Calculated properties

crystal	space group	case	lab value	functional	result
Cs₂LiMnF₆	Fm3̄m	-	-	PET-OMat-S (machine-learned potential)	lowest ω_opt(Γ) (< 0 if imaginary) -556.7 1/cm
Li₄SiO₄	Cmcm	-	-	MACE-MPA-0 (machine-learned potential)	lowest ω_opt(Γ) (< 0 if imaginary) 91.18 1/cm
InGa3As4	Amm2	-	-	DFT (r2SCAN)	lowest ω_opt(Γ) (< 0 if imaginary) 45.23 1/cm
Li2O	Fm-3m	+1.2% biaxial strain in the (110) plane	-	WC	lowest ω_opt(Γ) (< 0 if imaginary) 413.7 1/cm
Hg3SeTe2	P3m1	on the lattice of Cd3SeTe2	-	PET-OMAD-S (machine-learned potential)	lowest ω_opt(Γ) (< 0 if imaginary) 12.95 1/cm
vacancy-ordered double perovskite Rb₂SnCl₆	-	-1.5% uniaxial strain along [110]	unstrained Rb2SnCl6 (Fm-3m): refractive index = 1.658 (at 589 nm)	DFT (r2SCAN)	lowest ω_opt(Γ) (< 0 if imaginary) 25.46 1/cm; average high-frequency dielectric constant 2.752; polarization-averaged long-wavelength refractive index 1.659
Sc₂InGaO₆	R3	-	-	MACE-MPA-0+D3(BJ) (machine-learned potential)	lowest ω_opt(Γ) (< 0 if imaginary) 156.5 1/cm
Ba4HfSnZr2O12	P4/mmm	-	-	MACE-MPA-0 (machine-learned potential)	lowest ω_opt(Γ) (< 0 if imaginary) -30.14 1/cm
ThGa₂	I4₁/amd	+1.6% biaxial strain in the (001) plane	-	DFT (r2SCAN)	lowest ω_opt(Γ) (< 0 if imaginary) 52.31 1/cm
SnHfO₄	Cmmm	-	-	DFT-LDA	lowest ω_opt(Γ) (< 0 if imaginary) 118.0 1/cm
Al₃P₂As	P3m1	-	-	DFT (PBEsol)	lowest ω_opt(Γ) (< 0 if imaginary) 74.97 1/cm; average high-frequency dielectric constant 8.709
ScInN₂	R3̄m	+1.2% biaxial strain in the (0001) plane	-	DFT (PBEsol)	lowest ω_opt(Γ) (< 0 if imaginary) 128.6 1/cm